Computed values

Q: What does DFT (LDA) give for a neutral Sn vacancy in Si3Ge2Sn [I-4m2] (30-atom cell)?
A: The calculated gap between filled and empty levels is 0.000 eV.

Task: estimate the DFT (r2SCAN) result for V_{Te} (q = 0) in Cs2TeI4 [I4/mmm] (28-atom cell) (remark: doubtful).
Answer: net spin moment of the cell 2 μB

Task: estimate the SevenNet-0 (machine-learned potential) result for V_{Pd} (q = 0) in intermetallic Co4PdNi3 [C2/m] (32-atom cell, from the pure elements).
Answer: formation energy 0.73 eV

Q: What does AM05 give for a (11-20) slab of intermetallic LaYZn2In2 [P-3m1] (7.0 Å film)?
A: The density of states within about 0.2 eV of the Fermi level is 0.994 states/eV per atom.

Q: What does DFT (r2SCAN) give for the (100) surface of TaWAu [P4/nmm] (6.6 Å film)?
A: The density of states within about 0.2 eV of the Fermi level is 0.691 states/eV per atom.

Task: estimate the DSH result for the sodium silver sulfide NaAg3S2 [Fd-3m].
Answer: calculated widest gap near the Fermi level 2.273 eV and calculated gap between filled and empty levels 2.273 eV

Q: What does PET-MAD-S 1.6 (machine-learned potential) give for the (10-10) surface of delafossite YCuO2 [R-3m] (6.1 Å film)?
A: The surface energy is 1.75 J/m².

Q: What does hybrid DFT (HSE06) give for Zr6Ru5Pd [C2/m]?
A: The density of states within about 0.4 eV of the Fermi level is 0.434 states/eV per atom.